First-principles data

crystal & space group & system & theory & remark & result & measured \\
\hline
HfZr3CN3 & Amm2 & Bi substituting for Hf, 1 in 4 & r2SCAN meta-GGA & - & density of electronic states g(E) within roughly 0.4 eV on either side of the Fermi level 0.266 states/eV per atom & - \\
BaPbBiSbS6 & Cm & - & vdW-DF-cx & - & density of electronic states g(E) within roughly 0.4 eV on either side of the Fermi level 0.292 states/eV per atom & - \\
Ga3AsSb2 & P3m1 & P_Sb defect (site 2 of 2), substitution level 1/8 & GGA-PBE & - & density of electronic states g(E) within roughly 0.4 eV on either side of the Fermi level 0.039 states/eV per atom & - \\
Ba2FeTaO6 & P4/mmm & - & GGA-PBE & doubtful: the average over energy may be far from the value at the Fermi level itself, and can even change the other way & density of electronic states g(E) within roughly 0.4 eV on either side of the Fermi level 0.193 states/eV per atom; spin polarisation near the Fermi level -47.46 % & - \\
Hf2ZrCN2 & Imm2 & neutral Vac_Zr defect, 30-atom host supercell & r2SCAN meta-GGA & - & density of electronic states g(E) within roughly 0.4 eV on either side of the Fermi level 0.203 states/eV per atom & - \\
LaPd5 & P6/mmm & neutral Vac_Pd defect (6-fold site), 36-atom host supercell & rev-vdW-DF2 & - & density of electronic states g(E) within roughly 0.4 eV on either side of the Fermi level 0.695 states/eV per atom & - \\
Pd6AlBBi & P-6 & - & SCAN & - & density of electronic states g(E) within roughly 0.4 eV on either side of the Fermi level 0.338 states/eV per atom & - \\
SrRuO3 & Imma & - & GGA-PBEsol & - & density of electronic states g(E) within roughly 0.4 eV on either side of the Fermi level 0.534 states/eV per atom; spin polarisation near the Fermi level -16.49 %; maximum site-projected spin moment 0.948 μB & SrRuO3 (perovskite, Pnma): ordered moment 1.4 μB (for Ru, neutron diffraction) \\